orthorhombic Yb5Ge4 (ytterbium germanide) (Pnma, #62); r²SCAN; density of electronic states at εF: 2.23 per eV per atom
monoclinic La6SiAs2Se3 (C2/m, #12); r²SCAN+rVV10; elastic stiffness constant C44: 71.1 GPa; elastic stiffness constant C55: 33.9 GPa; elastic stiffness constant C66: 29.7 GPa; elastic stiffness constant C15: 20.0 GPa; elastic stiffness constant C25: -9.9 GPa; elastic stiffness constant C35: -7.3 GPa
rhombohedral Au3SbS3 (R3c, #161); r²SCAN; elastic stiffness constant C11: 44.8 GPa; elastic stiffness constant C12: 19.1 GPa; elastic stiffness constant C13: 27.8 GPa; elastic stiffness constant C33: 52.1 GPa; elastic stiffness constant C44: 19.5 GPa; elastic stiffness constant C14: 1.5 GPa
monoclinic AuSb2P (Cm, #8); r²SCAN; interband ε2 at 3 eV: 17; interband ε2 at 5 eV: 5.2